Relaxed structures from a DFT study of the reaction WCl5 → WCl4* + Cl* (dissociative adsorption) on bare Co(0001)

They can include metastable forms and reference structures, such as a clean host or a free molecule. Learned potentials proposed many of the starting structures, and made any amorphous part.

A slab (Cl5Co64W, net moment 112.9 μB), relaxed in r2SCAN+rVV10 with the first 32 atoms held:
70
Lattice="9.8533 0 0 -4.9267 8.5332 0 0 0 25" pbc="T T F"
Co 0 1.422 6
Co 2.463 1.422 6
Co 4.927 1.422 6
Co 7.39 1.422 6
Co -1.232 3.555 6
Co 1.232 3.555 6
Co 3.695 3.555 6
Co 6.158 3.555 6
Co -2.463 5.689 6
Co 0 5.689 6
Co 2.463 5.689 6
Co 4.927 5.689 6
Co -3.695 7.822 6
Co -1.232 7.822 6
Co 1.232 7.822 6
Co 3.695 7.822 6
Co 1.232 0.711 8.001
Co 3.695 0.711 8.001
Co 6.158 0.711 8.001
Co 8.622 0.711 8.001
Co 0 2.844 8.001
Co 2.463 2.844 8.001
Co 4.927 2.844 8.001
Co 7.39 2.844 8.001
Co -1.232 4.978 8.001
Co 1.232 4.978 8.001
Co 3.695 4.978 8.001
Co 6.158 4.978 8.001
Co -2.463 7.111 8.001
Co 0 7.111 8.001
Co 2.463 7.111 8.001
Co 4.927 7.111 8.001
Co -1.237 3.559 10.029
Co 2.459 5.69 10.042
Co 4.921 5.691 10.042
Co 3.69 7.818 10.049
Co -0.003 1.415 10.056
Co 2.437 1.435 10.051
Co 4.943 1.433 10.052
Co 7.382 1.415 10.057
Co 3.69 3.534 10.069
Co 1.237 3.56 10.068
Co 6.143 3.56 10.068
Co -2.473 5.701 10.07
Co -0.002 5.701 10.069
Co -3.68 7.829 10.1
Co -1.237 7.791 10.073
Co 1.208 7.829 10.101
Co 3.691 0.679 11.877
Co -0.024 2.86 11.948
Co 7.405 2.86 11.948
Co -1.236 4.982 11.948
Co 1.204 0.744 12.042
Co 6.177 0.745 12.045
Co 8.617 0.705 11.954
Co 3.692 4.945 11.953
Co 1.25 4.973 11.962
Co 6.13 4.973 11.963
Co 2.473 7.111 11.972
Co 4.911 7.111 11.971
Co 2.453 2.843 12.065
Co 4.93 2.844 12.064
Co -2.502 7.088 12.135
Co 0.033 7.089 12.131
Cl 1.969 1.629 14.117
Cl 5.445 1.639 14.124
W -1.214 8.364 14.181
Cl -2.91 6.689 14.381
Cl 0.485 6.688 14.369
Cl 3.71 0.185 16.484

A slab (Cl5Co64W, net moment 113.1 μB), relaxed in r2SCAN+rVV10 with the first 32 atoms held:
70
Lattice="9.8533 0 0 -4.9267 8.5332 0 0 0 25" pbc="T T F"
Co 0 1.422 6
Co 2.463 1.422 6
Co 4.927 1.422 6
Co 7.39 1.422 6
Co -1.232 3.555 6
Co 1.232 3.555 6
Co 3.695 3.555 6
Co 6.158 3.555 6
Co -2.463 5.689 6
Co 0 5.689 6
Co 2.463 5.689 6
Co 4.927 5.689 6
Co -3.695 7.822 6
Co -1.232 7.822 6
Co 1.232 7.822 6
Co 3.695 7.822 6
Co 1.232 0.711 8.001
Co 3.695 0.711 8.001
Co 6.158 0.711 8.001
Co 8.622 0.711 8.001
Co 0 2.844 8.001
Co 2.463 2.844 8.001
Co 4.927 2.844 8.001
Co 7.39 2.844 8.001
Co -1.232 4.978 8.001
Co 1.232 4.978 8.001
Co 3.695 4.978 8.001
Co 6.158 4.978 8.001
Co -2.463 7.111 8.001
Co 0 7.111 8.001
Co 2.463 7.111 8.001
Co 4.927 7.111 8.001
Co 3.689 3.554 10.036
Co 6.147 3.555 10.046
Co 4.928 5.706 10.044
Co -1.253 7.826 10.048
Co 1.26 7.845 10.037
Co 0.001 1.426 10.05
Co 2.461 1.408 10.085
Co 4.917 1.409 10.088
Co 7.381 1.431 10.058
Co -1.239 3.571 10.075
Co 1.235 3.561 10.054
Co -0.01 5.646 10.07
Co -2.448 5.692 10.079
Co 2.444 5.695 10.078
Co -3.715 7.84 10.077
Co 3.686 7.815 10.073
Co 3.712 4.967 11.943
Co 0 7.106 11.87
Co 6.157 0.715 12.041
Co 8.605 0.713 11.96
Co 7.392 2.844 11.96
Co 0.014 2.852 11.957
Co 2.452 2.855 11.956
Co 4.912 2.872 11.968
Co 6.136 4.965 11.95
Co -2.488 7.111 12.011
Co 2.439 7.101 12.043
Co 4.899 7.097 12.003
Co 1.228 0.74 12.053
Co 3.705 0.722 12.07
Co -1.276 4.993 12.15
Co 1.246 4.99 12.068
Cl 4.854 0.829 14.117
W -0.982 7.017 14.109
Cl -3.342 7.806 14.122
Cl 1.381 6.233 14.152
Cl -1.691 4.758 14.421
Cl -0.882 7.265 16.426

A slab (Cl5Co64W, net moment 115.3 μB), relaxed in r2SCAN+rVV10 with the first 32 atoms held:
70
Lattice="9.8533 0 0 -4.9267 8.5332 0 0 0 25" pbc="T T F"
Co 0 1.422 6
Co 2.463 1.422 6
Co 4.927 1.422 6
Co 7.39 1.422 6
Co -1.232 3.556 6
Co 1.232 3.556 6
Co 3.695 3.556 6
Co 6.158 3.556 6
Co -2.463 5.689 6
Co 0 5.689 6
Co 2.463 5.689 6
Co 4.927 5.689 6
Co -3.695 7.822 6
Co -1.232 7.822 6
Co 1.232 7.822 6
Co 3.695 7.822 6
Co 1.232 0.711 8.001
Co 3.695 0.711 8.001
Co 6.158 0.711 8.001
Co 8.622 0.711 8.001
Co 0 2.844 8.001
Co 2.463 2.844 8.001
Co 4.927 2.844 8.001
Co 7.39 2.844 8.001
Co -1.232 4.978 8.001
Co 1.232 4.978 8.001
Co 3.695 4.978 8.001
Co 6.158 4.978 8.001
Co -2.463 7.111 8.001
Co 0 7.111 8.001
Co 2.463 7.111 8.001
Co 4.927 7.111 8.001
Co -0.005 1.433 10.045
Co 3.688 3.557 10.036
Co 6.143 3.563 10.05
Co 1.259 7.848 10.039
Co 2.469 1.415 10.073
Co 4.912 1.398 10.093
Co 7.379 1.428 10.054
Co -1.244 3.568 10.067
Co 1.232 3.566 10.069
Co -2.462 5.672 10.085
Co -0.011 5.686 10.071
Co 2.44 5.707 10.067
Co 4.93 5.688 10.069
Co -3.712 7.832 10.05
Co -1.254 7.831 10.065
Co 3.692 7.817 10.071
Co 3.662 4.974 11.949
Co 0.008 7.152 11.915
Co 1.219 0.724 11.966
Co 6.173 0.748 12.044
Co 8.629 0.719 11.959
Co -0.016 2.838 11.966
Co 4.925 2.848 11.955
Co 2.477 2.86 11.956
Co 7.361 2.853 11.951
Co -2.51 7.073 12.014
Co 2.479 7.093 12.045
Co 4.903 7.105 11.993
Co 3.645 0.717 12.109
Co -1.195 4.985 12.075
Co 1.229 4.954 12.053
Co 6.141 4.971 12.061
Cl 1.269 7.862 14.033
Cl -0.136 4.728 14.148
Cl -3.484 6.375 14.098
W -1.092 7.053 14.057
Cl 3.104 0.812 14.367
Cl -0.991 6.9 16.382

A slab (Cl5Co64W, net moment 113.9 μB), relaxed in r2SCAN+rVV10 with the first 32 atoms held:
70
Lattice="9.8533 0 0 -4.9267 8.5332 0 0 0 25" pbc="T T F"
Co 0 1.422 6
Co 2.463 1.422 6
Co 4.927 1.422 6
Co 7.39 1.422 6
Co -1.232 3.555 6
Co 1.232 3.555 6
Co 3.695 3.555 6
Co 6.158 3.555 6
Co -2.463 5.689 6
Co 0 5.689 6
Co 2.463 5.689 6
Co 4.927 5.689 6
Co -3.695 7.822 6
Co -1.232 7.822 6
Co 1.232 7.822 6
Co 3.695 7.822 6
Co 1.232 0.711 8.001
Co 3.695 0.711 8.001
Co 6.158 0.711 8.001
Co 8.622 0.711 8.001
Co 0 2.844 8.001
Co 2.463 2.844 8.001
Co 4.927 2.844 8.001
Co 7.39 2.844 8.001
Co -1.232 4.978 8.001
Co 1.232 4.978 8.001
Co 3.695 4.978 8.001
Co 6.158 4.978 8.001
Co -2.463 7.111 8.001
Co 0 7.111 8.001
Co 2.463 7.111 8.001
Co 4.927 7.111 8.001
Co 4.919 1.413 10.048
Co 7.384 1.425 10.048
Co 3.691 3.556 10.039
Co 6.149 3.56 10.045
Co -1.258 7.826 10.032
Co -0.004 1.416 10.051
Co 2.451 1.418 10.07
Co -1.244 3.575 10.07
Co 1.23 3.557 10.058
Co -2.452 5.694 10.095
Co -0.011 5.662 10.079
Co 2.445 5.71 10.085
Co 4.927 5.698 10.054
Co -3.705 7.823 10.089
Co 1.25 7.815 10.053
Co 3.689 7.811 10.093
Co -0.016 2.841 11.948
Co -0.016 7.131 11.936
Co 3.717 0.715 11.976
Co 6.14 0.721 11.977
Co 8.599 0.737 11.96
Co 1.221 0.754 12.039
Co 2.48 2.832 11.966
Co 4.92 2.839 11.959
Co 7.376 2.838 11.962
Co 1.265 4.942 12.031
Co 3.704 4.969 11.955
Co 6.146 4.953 11.958
Co -2.423 7.114 12.039
Co 4.908 7.076 12.031
Co -1.261 4.962 12.132
Co 2.462 7.143 12.111
Cl -3.744 7.847 13.858
W 0.426 6.53 14.066
Cl 1.702 4.491 14.303
Cl 2.538 7.605 14.429
Cl -1.451 5.113 14.499
Cl -0.542 8.187 15.314

A slab (Cl5Co64W, net moment 114 μB), relaxed in r2SCAN+rVV10 with the first 32 atoms held:
70
Lattice="9.8533 0 0 -4.9267 8.5332 0 0 0 25" pbc="T T F"
Co 0 1.422 6
Co 2.463 1.422 6
Co 4.927 1.422 6
Co 7.39 1.422 6
Co -1.232 3.555 6
Co 1.232 3.555 6
Co 3.695 3.555 6
Co 6.158 3.555 6
Co -2.463 5.689 6
Co 0 5.689 6
Co 2.463 5.689 6
Co 4.927 5.689 6
Co -3.695 7.822 6
Co -1.232 7.822 6
Co 1.232 7.822 6
Co 3.695 7.822 6
Co 1.232 0.711 8.001
Co 3.695 0.711 8.001
Co 6.158 0.711 8.001
Co 8.622 0.711 8.001
Co 0 2.844 8.001
Co 2.463 2.844 8.001
Co 4.927 2.844 8.001
Co 7.39 2.844 8.001
Co -1.232 4.978 8.001
Co 1.232 4.978 8.001
Co 3.695 4.978 8.001
Co 6.158 4.978 8.001
Co -2.463 7.111 8.001
Co 0 7.111 8.001
Co 2.463 7.111 8.001
Co 4.927 7.111 8.001
Co 2.41 1.453 10.026
Co 4.968 1.45 10.019
Co -1.234 3.555 10.034
Co -1.228 7.783 10.012
Co 3.692 7.826 10.044
Co 0 1.417 10.083
Co 7.376 1.417 10.074
Co 1.23 3.559 10.069
Co 3.682 3.556 10.109
Co 6.143 3.576 10.078
Co -2.483 5.683 10.063
Co 0.002 5.701 10.071
Co 2.472 5.693 10.057
Co 4.92 5.696 10.079
Co -3.692 7.841 10.084
Co 1.201 7.844 10.092
Co 3.691 0.714 11.769
Co 2.421 7.139 11.946
Co 8.612 0.712 11.96
Co 0.003 2.847 11.971
Co 4.924 2.84 12.02
Co 7.392 2.851 11.961
Co -1.236 4.951 11.96
Co 1.238 4.979 11.956
Co 6.175 4.972 12.03
Co -2.45 7.105 11.975
Co 4.91 7.166 12
Co 1.232 0.705 12.124
Co 6.157 0.724 12.134
Co 2.477 2.859 12.095
Co 3.652 5.016 12.063
Co -0.029 7.074 12.103
Cl 5 5.808 13.861
W 3.713 0.623 13.951
Cl 3.458 2.962 14.363
Cl -0.951 6.808 14.37
Cl 1.431 0.468 14.564
Cl 6 0.831 14.561

A slab (Cl5Co64W, net moment 116 μB), relaxed in r2SCAN+rVV10 with the first 32 atoms held:
70
Lattice="9.8533 0 0 -4.9267 8.5332 0 0 0 25" pbc="T T F"
Co 0 1.422 6
Co 2.463 1.422 6
Co 4.927 1.422 6
Co 7.39 1.422 6
Co -1.232 3.556 6
Co 1.232 3.556 6
Co 3.695 3.556 6
Co 6.158 3.556 6
Co -2.463 5.689 6
Co 0 5.689 6
Co 2.463 5.689 6
Co 4.927 5.689 6
Co -3.695 7.822 6
Co -1.232 7.822 6
Co 1.232 7.822 6
Co 3.695 7.822 6
Co 1.232 0.711 8.001
Co 3.695 0.711 8.001
Co 6.158 0.711 8.001
Co 8.622 0.711 8.001
Co 0 2.844 8.001
Co 2.463 2.844 8.001
Co 4.927 2.844 8.001
Co 7.39 2.844 8.001
Co -1.232 4.978 8.001
Co 1.232 4.978 8.001
Co 3.695 4.978 8.001
Co 6.158 4.978 8.001
Co -2.463 7.111 8.001
Co 0 7.111 8.001
Co 2.463 7.111 8.001
Co 4.927 7.111 8.001
Co 3.699 3.548 10.044
Co 6.147 3.552 10.046
Co 0.003 5.635 10.031
Co 4.921 5.696 10.049
Co -1.285 7.859 10.019
Co 1.258 7.868 10.009
Co -0.004 1.427 10.061
Co 2.458 1.422 10.081
Co 4.921 1.396 10.108
Co 7.384 1.417 10.088
Co -1.248 3.556 10.061
Co 1.24 3.566 10.079
Co -2.457 5.691 10.078
Co 2.44 5.687 10.068
Co -3.707 7.816 10.099
Co 3.705 7.822 10.082
Co -0.003 7.122 11.765
Co 1.221 0.728 12.018
Co 8.648 0.728 12.031
Co 4.926 2.833 11.975
Co 7.378 2.84 11.963
Co -0.006 2.887 11.954
Co 2.467 2.856 11.965
Co 3.696 4.977 11.953
Co 6.124 4.963 11.968
Co -2.45 7.077 12.022
Co 2.444 7.097 11.95
Co 4.911 7.098 12.045
Co 3.669 0.712 12.116
Co 6.193 0.698 12.135
Co -1.247 4.98 12.059
Co 1.226 5 12.141
W -0.104 7.301 13.942
Cl -4.87 8.501 13.881
Cl -2.059 5.877 14.237
Cl 6.616 0.222 14.486
Cl 3.452 0.63 14.51
Cl 1.226 5.422 14.577
